amorphous Al2O3 with 7.2 OH per nm², Hf atom (in Cl3Hf; bonded to 3 Cl, and to 3 O of the surface) of the adsorbed product of the step O-H* + HfCl4 → O-HfCl3* + HCl, coverage 0.90 per nm²
functional: r²SCAN on r²SCAN+rVV10 geometries
remark: one small patch, and a learned potential made the glass; the surface is metastable, as it has a lower form; the product may have lower forms
Bader charge of Hf (ground state): 2.53 e
Bader charge of Hf (with the core hole, counting its charge): 2.58 e
adsorbate's gain of Bader electrons with the core hole (which overstates the charge transfer): 0.44

Si–Si bond rupture in aqueous medium with HF as the etching species (silicon represented by the cluster Si(OH)3–SiH3), no further explicit waters, etchant at 1 mol/L, direct path with no adduct
functional: DLPNO-CCSD(T)/CBS//B3LYP-D4 plus ωB97M-V/SMD solvation
remark: this method missed its lab check
Gibbs energy barrier at 25 °C (largest rise from the reactants or any minimum reached first): 177.5 kJ/mol
log10 of the Eyring rate per bond in s⁻¹ (25 °C, 1 mol/L of etchant): -18.3

solution-phase oxidation by HO2⁻ of the Ge–Si linkage in GeH(GeH3)2–SiH3 (a cluster mimicking SiGe, with water as solvent), stepwise oxidative pathway, 1 M etchant, 3 added explicit waters
functional: ωB97M-V/C-PCM//B3LYP-D4
remark: this method missed its lab check; the vibrations don't confirm a saddle
Gibbs energy of the second transition state relative to the separated reactants (Ge-Si breaks, 25 °C): 19.8 kJ/mol

zinc-blende BP (F-43m), interstitial Co
functional: DD-RSH-CAM
remark: this charge state isn't settled
distance from the Co atom to its nearest neighbour, B (charge +1): 2.04 Å

(001)-oriented polar orthorhombic Hf0.5Zr0.5O2 (space group Pca2_1) between short-circuited titanium-terminated TiN(111) electrodes, 8 cation planes thick, ordered alloy, rock-salt TiN strained to fit the film, abrupt single-domain model, polarization counted from cubic fluorite, with 1/2 O added for each outermost cation at its top interface, polarized toward the top interface, planes counted from the interface that the polarization points away from
functional: r²SCAN+rVV10
remark: not checked against measurements
mean cation Bader charge in cation plane 1: 2.19 e
mean cation Bader charge in cation plane 2: 2.67 e
mean cation Bader charge in cation plane 3: 2.67 e
mean cation Bader charge in cation plane 4: 2.67 e
mean cation Bader charge in cation plane 5: 2.67 e
mean cation Bader charge in cation plane 6: 2.67 e

low-density amorphous InGaZnO4 (4.75 g/cm³), In atom (bonded to 5 O; 2.95 Å from the defect) at interstitial H (charge +1; as a hydroxyl; nearest metals Ga at 2.5 Å, In at 2.8 Å, In at 2.9 Å, In at 3.0 Å and In at 3.0 Å)
functional: HSE06 on r²SCAN geometries
remark: such values missed their lab check, which had only other elements; a learned potential made the glass; includes a lasting rearrangement of the glass
quadrupole coupling C_Q of ¹¹⁵In: 84 MHz

SiH(ads) layer on NiSi(010) (Ni/Si-term., b < a < c), periodic surface cell of 1.16 square nanometres
functional: rev-vdW-DF2
work function (0.9 per nm²): 4.91 eV
mean Bader charge per adsorbate (0.9 per nm²): 0.19 e
work function (6.9 per nm²): 4.87 eV
mean Bader charge per adsorbate (6.9 per nm²): 0.19 e
work function (13.9 per nm²): 4.60 eV
mean Bader charge per adsorbate (13.9 per nm²): 0.10 e

reaction Mo(PhMe)2* + O* → Mo(PhMe)* + cyclo[C(CH3)(O)CHCHCHCHCH]* on Mo(110)
functional: r²SCAN+rVV10//rev-vdW-DF2
remark: the same calculation in rev-vdW-DF2 missed its lab check; the path may rise further; only an estimate, as no saddle converged
activation barrier from the separately adsorbed reactants: 1.19 eV

vacuum-separated HfO2 (001) slab containing 6 cation planes and constructed from the non-centrosymmetric orthorhombic structure (space group Pca2_1), polar axis c, with 2 × (OH⁻ added on the positive face and H⁺ added on the negative face) per 26 Å² cell, faces named by its polarization as cut
functional: PBEsol on r²SCAN+rVV10 geometries
remark: not checked against measurements; the film left that phase as it relaxed, and what it became depends on the search
excess energy per surface area (mean of both faces, relative to the crystal and free H2O at 0 K): 0.255 J/m²
energy relative to the bulk monoclinic (P21/c) phase and free H2O at 0 K: 129.4 meV per cation

cubic W (Im-3m, no. 229), impurity-diffusion jump of one cobalt atom into a neighboring tungsten vacancy, d = 2.74 Å, Δ(x, y, z) = (0.5, 0.5, 0.5) in fractional coordinates
functional: PBEsol
remark: not checked against measurements
energy barrier: 0.81 eV

c-Si, (N_{Si} + Sn_{Si}) complex, charge -1, Cs but nearly C3v symmetry, atom: the defect's N, with 3 Si as neighbours
functional: r2SCAN
on-site force constant (stiffest axis, with all other atoms held): 18.9 eV/Å²
on-site force constant (middle axis, with all other atoms held): 17.9 eV/Å²
on-site force constant (softest axis, with all other atoms held): 3.34 eV/Å²

Sn segregant at the N-terminated Cu(111)/WC-type TaN(0001) coincidence interface, Γ = 1/0.66 atoms/nm², 4:3 interface supercell, twisted by 30°, TaN lattice strained -0.6% and -0.6%
functional: RPBE
remark: not checked against measurements; an idealized interface, with no sites tried inside the TaN
segregation energy from a substitutional site in bulk Cu (negative if bound) (most stable site): -0.02 eV

amorphous SiO2 surface with 4.1 OH groups per nm², band of the Si-O stretch of O bonded to two Si (mixed with the O-Si stretch of SiH3 bonded to O; umbrella of SiH3 bonded to O; one mode per cell) at the reacting site before the step O-H* + O-SiH3* → (O)2SiH2* + H2 (earlier: SiH3(NiPr2) binds at O-H and loses NiPr2 as HNiPr2), slab model with a cell area of 1.5 nm²
functional: PBEsol
remark: not checked against measurements; one small patch, and a learned potential made the glass
infrared intensity (per cell, field normal to the surface): 73 km/mol

clean Ru(0001), reaction Hf(NMe2)4 → C8H23HfN4* + H* (by C-H scission; Hf(NMe2)4 = tetrakis(dimethylamido)hafnium) at a full inhibitor layer of butanal (bound by butanal → C4H7O* + ½ H2; 3.8 per nm²), less one molecule per cell,, 1.57 nm² periodic slab model
functional: r²SCAN+rVV10
Bader charge of the reacting Ru atom at the transition state: 0.08 e
Bader charge of the reacting C atom at the transition state: 0.24 e
Bader charge of the reacting H atom at the transition state: -0.07 e

amorphous In-Ga-O with In:Ga = 1:1, O atom (bonded to 1 In and 2 Ga; 3.75 Å from the defect) at an O vacancy holding one H (charge -1; as H on metal; the missing O was bonded to 4 In; nearest metals In at 2.1 Å, In at 2.3 Å, In at 2.3 Å, In at 2.6 Å and Ga at 3.1 Å)
functional: r2SCAN
remark: not checked against measurements; a learned potential made the glass; it may ionize in a larger cell; metals trap two of the electrons, and in HSE06 such forms are almost never as stable as charge +1; without the cell's charged background, about 0.2 eV higher per unit of positive charge; with the core hole its sign may differ
initial-state O 1s binding-energy shift (relative to its element's mean in the defect-free film): -0.10 eV
initial-state O 1s binding-energy shift (relative to the same atom without the defect): -0.48 eV

elementary step Al(C2H5)3* → Al(C2H5)2* + C2H5* on Al3Sc(111) with mixed Al/Sc termination
functional: harmonic transition-state theory on RPBE//rev-vdW-DF2
log10 of the forward rate constant in s⁻¹ (200 °C): 9.4
log10 of the forward rate constant in s⁻¹ (300 °C): 9.9
log10 of the forward rate constant in s⁻¹ (400 °C): 10.2
log10 of the backward rate constant in s⁻¹ (300 °C, per site at unit coverages): 7.1
log10 of the reaction probability per collision from the gas (300 °C): -8.2

isolated Mg⁰–Mn⁰ atom pair, vs. Ecm, classical scattering on the repulsive part of V(r), lowest state found
functional: scalar-relativistic PBE0
remark: not checked against measurements
momentum-transfer cross section (at 100 eV): 2.95 Å²
momentum-transfer cross section (at 300 eV): 1.64 Å²
momentum-transfer cross section (at 1000 eV): 0.743 Å²
momentum-transfer cross section (at 3000 eV): 0.340 Å²

bimolecular gas-phase exchange NbBr5 + AlH3 → NbHBr4 + AlH2Br
functional: r²SCAN-D4//ωB97X-D3(BJ)
remark: not checked against measurements
reaction enthalpy at 298 K: -59.5 kJ/mol

gas-phase reaction ScCl2(OtBu) → ScCl2 + OtBu
functional: PBE0-D3(BJ)
Sc-O distance to the leaving ligand in the reactant: 1.813 Å
total Wiberg-Mayer bond order to the leaving ligand: 1.09
relaxed force constant of the bond that breaks: 415 N/m
Bader charge on the leaving ligand in the reactant: -0.60 e
electronic dissociation energy to unrelaxed fragments: 499 kJ/mol

chain-C6(ad) → CCCC(ad) + C2(ad) on rhodium (211), chain-C6: a chain of bare carbon atoms
functional: optB88-vdW//rev-vdW-DF2
remark: the same calculation in rev-vdW-DF2 missed its lab check
activation barrier from the adsorbed reactant: 0.97 eV

gaseous EtCpH, 10 Pa in 100 Pa of N2, EtCpH: 1-ethylcyclopentadiene
functional: unimolecular rate theory on r²SCAN-D4//PBE0-D3(BJ)
remark: the same calculation in ωB97M-V missed its lab check on main-group rates; faster routes may be missing
log10 of an upper bound on the total one-step unimolecular decomposition rate in s⁻¹ (100 °C): -15.9
log10 of an upper bound on the total one-step unimolecular decomposition rate in s⁻¹ (200 °C): -8.6
log10 of an upper bound on the total one-step unimolecular decomposition rate in s⁻¹ (300 °C): -3.8
log10 of an upper bound on the total one-step unimolecular decomposition rate in s⁻¹ (400 °C): -0.4
temperature at which an upper bound on the total one-step unimolecular decomposition rate reaches 0.01 s⁻¹: 350 °C

beta-Si3N4 (P63/m), P on Si's site next to interstitial H, charge 0, Cs symmetry, local vibrational mode: the 2nd highest of 3
functional: r2SCAN
remark: may lie within the host's longitudinal optical band
isotope shift of the harmonic wavenumber (¹⁵N in place of ¹⁴N at an N 1.00 Å from the defect's H): -16.4 cm-1

the gas-phase oxidative addition Mo(CO)5 + CH3OH → MoH(CH3O)(CO)5
functional: PBE0-D3(BJ)//ωB97X-D3(BJ)
remark: the same calculation in ωB97M-V missed its lab check on activation energies
activation enthalpy at 298 K (from separated reactants, singlet path): 102.5 kJ/mol

w-CoO(0001) with a bridging OH density of 5.7 × 10¹⁴ cm⁻² (Co native oxide model), reaction Ru(tmm)(CO)3 → C7H5O3Ru* + H* (by C-H scission, and then H2O leaves to the gas; Ru(tmm)(CO)3 = tricarbonyl(trimethylenemethane)ruthenium) at a full inhibitor layer of acetylacetone (enol) (bound by Hacac + OH* → C5H7O2* + H2O; 2.8 per nm²), at a gas pressure of 10 Pa, in a 1.40 nm² simulation cell
functional: transition-state theory on rev-vdW-DF2//r²SCAN+rVV10
remark: not checked against measurements; this method nearly closes the oxide's gap; with estimated vibrations
log10 of the net rate per site in s⁻¹, ignoring competing reactions (150 °C): -23.1
log10 of the net rate per site in s⁻¹, ignoring competing reactions (250 °C): -18.1
log10 of the net rate per site in s⁻¹, ignoring competing reactions (350 °C): -14.8